First-principles data

| Compound | System | Theory | Remark | Workfunction [eV] |
|---|---|---|---|---|
| carbon | two-dimensional crystal | GGA-PBE | doubtful | 4.24 |
| PtS₆TaV | two-dimensional crystal | r²SCAN | - | 5.53 |
| GaSbTe₃ | two-dimensional crystal | GGA-PBE | - | 5.00 |
| FeMnSSe | two-dimensional crystal | LDA | doubtful | 4.69 |
| MoNbS4 | sheet | GGA-PBEsol | - | 6.04 |
| ordered Hf₀.₅Ti₀.₅SeTe | two-dimensional crystal | GGA-PBEsol | - | 5.03 |
| TaSe2 | sheet, on the lattice of TaS2 | GGA-PBE | - | 4.67 |
| S₄Se₂Ti₂V | two-dimensional crystal, on the lattice of Hf2VS4Se2 | LDA | - | 6.00 |
| NbSe₄V | two-dimensional crystal, on the lattice of VNbS4 | GGA-PBEsol | - | 5.38 |
| ordered Zr₀.₅Ti₀.₅AsBr | two-dimensional crystal | LDA | - | 5.12 |
| ordered Hf₀.₅Zr₀.₅SnSe₄ | two-dimensional crystal, -1.5% biaxial strain in its plane | GGA-PBEsol | - | 5.69 |
| indium(III) telluride | two-dimensional crystal, on the lattice of Sb2Te3 | r2SCAN+SOC | - | 5.58 |
| nickel(II) oxide | two-dimensional crystal, -1.2% uniaxial strain in its plane, at right angles to a shortest lattice vector | RPBE | - | 4.42 |
| molybdenum ditelluride | two-dimensional crystal, -1.6% biaxial strain in its plane | GGA-PBEsol | - | 4.43 |
| Nb₄S₄Si | two-dimensional crystal | WC | doubtful | 5.41 |
| CuSe | sheet | GGA-PBEsol | - | 5.63 |
| GeSb₂Se₄ | two-dimensional crystal | LDA | doubtful | 5.86 |
| SSeW | two-dimensional crystal, on the lattice of PtSSe | r²SCAN | doubtful | 5.04 |
| ReS₄Sn | two-dimensional crystal | MS2 | - | 5.62 |
| Ti4S4Te3Se | sheet, +1.2% biaxial strain in its plane | GGA-PBE | - | 4.73 |
| Se₄SnZr | two-dimensional crystal | WC | - | 5.84 |
| HfNbS₄ | two-dimensional crystal | LDA | - | 5.66 |
| Ti2Se3S | sheet | GGA-PBEsol | - | 5.42 |
| ordered SbTa₀.₅Nb₀.₅S₄ | two-dimensional crystal, -1% biaxial strain in its plane | HSE06+D3(BJ)-ATM | doubtful | 5.58 |
| In2STe2 | sheet | PBE+D3(BJ) | doubtful | 5.60 |
| PtSeTe | two-dimensional crystal, +1% biaxial strain in its plane | LDA | doubtful | 5.32 |
| NbS₂Te₂W | two-dimensional crystal | rVV10 | doubtful | 4.89 |
| NbTe2 | sheet | GGA-PBEsol | - | 5.06 |
| S₂Se₂TiW | two-dimensional crystal | r²SCAN | doubtful | 5.32 |
| SSe₂Te₃V₃ | two-dimensional crystal | rev-vdW-DF2 | doubtful | 5.23 |
| copper monotelluride | two-dimensional crystal | GGA-PBE | - | 4.50 |
| PTe₃Ti | two-dimensional crystal | r²SCAN | - | 4.16 |